First-principles data

Compound & Symmetry & System & Functional & Remark & Formation energy per atom [eV atom⁻¹] & experimental value \\
\hline
InC4Se2F2 & P-1 & - & SevenNet-l3i5 (machine-learned potential) & doubtful: it includes the strain energy of another functional's geometry & -0.3 & - \\
CrV2WN4 & P-6m2 & P-6m2 order with 9% unlike pairs & GGA-PBEsol & - & -1.0 & - \\
Li2MgI4 & Cmmm & - & PET-OMAD-S+D3(BJ) (machine-learned potential) & - & -1.5 & - \\
ordered Sn0.5Ge0.5Se & P4/mmm & - & r²SCAN & - & -0.2 & - \\
V3Re4Si & Pmmm & - & PET-OMat-S (machine-learned potential) & - & -0.3 & - \\
Ag2FeCuP2O8 & P-4 & - & GGA-PBEsol & - & -1.4 & - \\
Ba2Zn7In & P-4m2 & - & vdW-DF3-opt2 & doubtful: it includes the strain energy of another functional's geometry & -0.2 & - \\
V2SiP2S2 & P-6m2 & - & LAK & - & -0.3 & - \\
InSbTe3 & Cmc21 & - & r2SCAN+D3(BJ) & - & -0.3 & - \\
Y6As2SbBi3 & C2/m & - & HSE & doubtful: it includes the strain energy of another functional's geometry & -1.4 & - \\
inverse Heusler Fe2CoSi & F-43m & - & GGA-PBEsol & - & -0.4 & - \\
ordered Zn0.2Cd0.8S0.6Se0.4 & R3m & - & PET-OMAD-S (machine-learned potential) & - & -0.6 & - \\
HgTlAsSe & R3m & - & RPA@r2SCAN & - & 0.0 & - \\
CsCuAs & C2/m & - & LDA & doubtful: it includes the strain energy of another functional's geometry & -0.2 & - \\
UNi2Si2 & P4/nmm & - & HSE & doubtful: it includes the strain energy of another functional's geometry & -0.8 & - \\
Rb3Na3Cd6AsP5 & P31m & - & GGA-PBEsol & - & -0.3 & - \\
BiPOS2 & P4/nmm & - & rev-vdW-DF2 & - & -0.6 & - \\
Ag2CdSiSe2Te2 & Cm & - & vdW-DF-cx & doubtful: it includes the strain energy of another functional's geometry & -0.1 & - \\
NbRhCoCu & F-43m & - & MACE-MPA-0 (machine-learned potential) & - & -0.2 & - \\
In5AlN4Sb2 & P3m1 & - & HSE & doubtful: it includes the strain energy of another functional's geometry & -0.1 & - \\
Cd4SnS5 & R-3m & - & r²SCAN & doubtful: the reference from which the result counts may be unsound & -0.6 & - \\
Hf3TiRh4Si4 & P-1 & - & GGA-PBEsol & - & -1.1 & - \\
vacancy-ordered double perovskite cesium hexachlorostannate & Fm-3m & - & PET-MAD-S 1.6 (machine-learned potential) & - & -1.8 & - \\
Ge3Bi2Te6 & R-3m & - & LDA & doubtful: it includes the strain energy of another functional's geometry & -0.1 & formation enthalpy -234 kJ/mol \\
RuIr7 & Fm-3m & - & PET-OMat-S (machine-learned potential) & - & 0.0 & - \\
ScSeCl & Pmmn & - & LDA & - & -2.0 & - \\
C4H8N10S8 & P-1 & - & r2SCAN+D4 & - & 0.2 & - \\
ZrNi3Si2 & C2/m & - & PET-OMat-S (machine-learned potential) & - & -0.8 & - \\
PbSn2HgS4 & Cmmm & - & r²SCAN & - & -0.4 & - \\
CdAu5P & P4/mmm & - & PBEsol+D3(BJ) & - & 0.0 & - \\
Pb2RuTaO6 & P4/mmm & - & LDA & doubtful & -2.1 & - \\
Hf2TeOH2Br2 & Pm & - & SevenNet-l3i5+D3(BJ) (machine-learned potential) & - & -1.4 & - \\